InGaZnO4:Zr (R3m, 25% substitution on the Ga site, [Zr] = 3.1×10²¹ cm⁻³), Ga/Zn layer-ordered crystal, periodic neutral dopants, pristine r2SCAN cell, no SOC / TASK on r2SCAN geometries (remark: the same calculation in HSE06 missed its lab check) / theoretical Δ(EC − EV) of the pristine host with the same density n of jellium-compensated electrons -0.074 eV / increase in the optical gap ΔEg,opt (undoped host, equal electron density in jellium) 1.866 eV / m*_opt (undoped host + jellium, same electron concentration) 0.649 m0 / unscreened free-carrier plasma energy of the undoped crystal with as many electrons and a uniform neutralising background 2.55 eV
InGaZnO4:Sc (R3m, 25% substitution on the Zn site, [Sc] = 3.1×10²¹ cm⁻³), Ga/Zn layer-ordered crystal, periodic neutral dopants, pristine r2SCAN cell, no SOC / DFT (r2SCAN) (remark: the same calculation in HSE06 missed its lab check) / theoretical Δ(EC − EV) of the pristine host with the same density n of jellium-compensated electrons -0.003 eV / increase in the optical gap ΔEg,opt (undoped host, equal electron density in jellium) 1.999 eV / m*_opt (undoped host + jellium, same electron concentration) 0.656 m0 / unscreened free-carrier plasma energy of the undoped crystal with as many electrons and a uniform neutralising background 2.54 eV
Ge-site-doped SiGe (F-43m) with 3.7×10²⁰ B atoms per cm³ (1.56% of that sublattice), ordered alloy, periodically repeated neutral dopants, lattice constants fixed at the undoped r2SCAN values, no SOC / TASK on r2SCAN geometries (remark: the same calculation in HSE06 missed its lab check) / theoretical shift in band-gap energy when the undoped host is given as many holes, balanced by a uniform negative background charge 0.009 eV / optical effective mass m*_opt of the dopant-free host with as many holes and a uniform neutralizing background 0.273 m0 / unscreened plasma energy of the pristine host with as many holes and a uniform compensating background charge 1.36 eV
Si-site-doped SiGe (F-43m) with 7.3×10²⁰ In atoms per cm³ (3.12% of that sublattice), ordered alloy, periodically repeated neutral dopants, lattice constants fixed at the undoped r2SCAN values, no SOC / LAK on r2SCAN geometries (remark: the same calculation in HSE06 missed its lab check) / theoretical shift in band-gap energy when the undoped host is given as many holes, balanced by a uniform negative background charge 0.015 eV / optical effective mass m*_opt of the dopant-free host with as many holes and a uniform neutralizing background 0.335 m0 / unscreened plasma energy of the pristine host with as many holes and a uniform compensating background charge 1.74 eV
P-site-doped InP (F-43m) with 7.3×10²⁰ S atoms per cm³ (3.7% of that sublattice), ordered neutral dopants, r2SCAN+rVV10 lattice parameters of the pristine host, spin-orbit coupling neglected / HSE06 on r2SCAN geometries (remark: this method missed its lab check) / theoretical Δ(EC − EV) of the pristine host with the same density n of jellium-compensated electrons -0.043 eV
2H-MoS2:As (P63/mmc, 6.25% S-site substitution, [As] = 2.3×10²¹ cm⁻³), periodically doped bulk layered solid, neutral dopants, cell held at the pristine r2SCAN+rVV10 size and shape, no spin-orbit interaction / TASK on r2SCAN+rVV10 geometries (remark: the same calculation in HSE06 missed its lab check; the band edge that is followed isn't the host's outermost in this method) / theoretical shift in band-gap energy when the undoped host is given as many holes, balanced by a uniform negative background charge 0.017 eV
heavily aluminum-doped SiGe (F-43m, 1.5×10²¹ dopant atoms/cm³ on 6.25% of the silicon sites), ordered alloy, periodically repeated neutral dopants, lattice constants fixed at the undoped r2SCAN values, no SOC / LAK on r2SCAN geometries (remark: the same calculation in HSE06 missed its lab check) / theoretical shift in band-gap energy when the undoped host is given as many holes, balanced by a uniform negative background charge 0.030 eV / optical effective mass m*_opt of the dopant-free host with as many holes and a uniform neutralizing background 0.365 m0 / unscreened plasma energy of the pristine host with as many holes and a uniform compensating background charge 2.35 eV
InAs (F-43m) with S on 3.12% of the As sites (5.6×10²⁰ cm⁻³), periodic array of neutral dopants, at the undoped r2SCAN+rVV10 lattice, no spin-orbit coupling / DFT (r2SCAN) (remark: the same calculation in HSE06 missed its lab check) / theoretical Δ(EC − EV) of the pristine host with the same density n of jellium-compensated electrons -0.008 eV
2H-WS2 (P63/mmc) with Ta on 12.5% of the W sites (2.3×10²¹ cm⁻³), bulk layered crystal, periodic array of neutral dopants, at the undoped r2SCAN+rVV10 lattice, no spin-orbit coupling / TASK on r2SCAN+rVV10 geometries (remark: the same calculation in HSE06 missed its lab check) / theoretical shift in band-gap energy when the undoped host is given as many holes, balanced by a uniform negative background charge 0.011 eV / optical effective mass m*_opt of the dopant-free host with as many holes and a uniform neutralizing background 0.839 m0 / unscreened plasma energy of the pristine host with as many holes and a uniform compensating background charge 1.94 eV
P-doped SnO2 (P42/mnm, 4.17% of Sn sites substituted, 1.1×10²¹ cm⁻³), neutral dopants arranged periodically, fixed undoped r2SCAN cell, without spin-orbit interaction / LAK on r2SCAN geometries (remark: the same calculation in HSE06 missed its lab check) / theoretical Δ(EC − EV) of the pristine host with the same density n of jellium-compensated electrons -0.002 eV / increase in the optical gap ΔEg,opt (undoped host, equal electron density in jellium) 1.446 eV / m*_opt (undoped host + jellium, same electron concentration) 0.407 m0 / unscreened free-carrier plasma energy of the undoped crystal with as many electrons and a uniform neutralising background 1.97 eV
Ge-site-doped SiGe (F-43m) with 3.7×10²⁰ Al atoms per cm³ (1.56% of that sublattice), ordered alloy, periodically repeated neutral dopants, lattice constants fixed at the undoped r2SCAN values, no SOC / TASK on r2SCAN geometries (remark: the same calculation in HSE06 missed its lab check) / theoretical shift in band-gap energy when the undoped host is given as many holes, balanced by a uniform negative background charge 0.009 eV / optical effective mass m*_opt of the dopant-free host with as many holes and a uniform neutralizing background 0.273 m0 / unscreened plasma energy of the pristine host with as many holes and a uniform compensating background charge 1.36 eV
Ge-site-doped SiGe (F-43m) with 3.7×10²⁰ P atoms per cm³ (1.56% of that sublattice), ordered alloy, periodically repeated neutral dopants, lattice constants fixed at the undoped r2SCAN values, no SOC / HSE06 on r2SCAN geometries (remark: this method missed its lab check) / theoretical Δ(EC − EV) of the pristine host with the same density n of jellium-compensated electrons -0.015 eV / m*_opt (undoped host + jellium, same electron concentration) 0.324 m0 / unscreened free-carrier plasma energy of the undoped crystal with as many electrons and a uniform neutralising background 1.25 eV
InGaZnO4:Si (R3m, 11.1% substitution on the Zn site, [Si] = 1.4×10²¹ cm⁻³), Ga/Zn layer-ordered crystal, periodic neutral dopants, pristine r2SCAN cell, no SOC / HSE06 on r2SCAN geometries (remark: this method missed its lab check) / theoretical Δ(EC − EV) of the pristine host with the same density n of jellium-compensated electrons -0.200 eV / increase in the optical gap ΔEg,opt (undoped host, equal electron density in jellium) 1.808 eV / m*_opt (undoped host + jellium, same electron concentration) 0.593 m0 / unscreened free-carrier plasma energy of the undoped crystal with as many electrons and a uniform neutralising background 2.52 eV
As-site-doped InAs (F-43m) with 6.6×10²⁰ C atoms per cm³ (3.7% of that sublattice), ordered neutral dopants, r2SCAN+rVV10 lattice parameters of the pristine host, spin-orbit coupling neglected / HSE06 on r2SCAN geometries (remark: this method missed its lab check) / theoretical shift in band-gap energy when the undoped host is given as many holes, balanced by a uniform negative background charge -0.012 eV / absorption-edge upshift ΔE (undoped host + jellium, same hole concentration p) 0.408 eV / optical effective mass m*_opt of the dopant-free host with as many holes and a uniform neutralizing background 0.455 m0 / unscreened plasma energy of the pristine host with as many holes and a uniform compensating background charge 1.41 eV
4H-SiC (P63mc) with a substitutional P concentration of 1.3×10²¹/cm³ (2.78% of Si lattice sites), neutral dopant in a periodic supercell, quasi-cubic site with 4 C neighbors, undoped r2SCAN lattice parameters, 3m site symmetry, without SOC / TASK on r2SCAN geometries (remark: the same calculation in HSE06 missed its lab check; another form is close in energy, and other methods may prefer it) / theoretical Δ(EC − EV) of the pristine host with the same density n of jellium-compensated electrons -0.035 eV / m*_opt (undoped host + jellium, same electron concentration) 0.427 m0 / unscreened free-carrier plasma energy of the undoped crystal with as many electrons and a uniform neutralising background 2.08 eV
SnO2 (P42/mnm) with Cl on 1.56% of the O sites (8.6×10²⁰ cm⁻³), periodic array of neutral dopants, at the undoped r2SCAN lattice, site symmetry mm2, no spin-orbit coupling / LAK on r2SCAN geometries (remark: the same calculation in HSE06 missed its lab check; another form is close in energy, and other methods may prefer it) / theoretical Δ(EC − EV) of the pristine host with the same density n of jellium-compensated electrons -0.001 eV / increase in the optical gap ΔEg,opt (undoped host, equal electron density in jellium) 1.239 eV / m*_opt (undoped host + jellium, same electron concentration) 0.381 m0 / unscreened free-carrier plasma energy of the undoped crystal with as many electrons and a uniform neutralising background 1.77 eV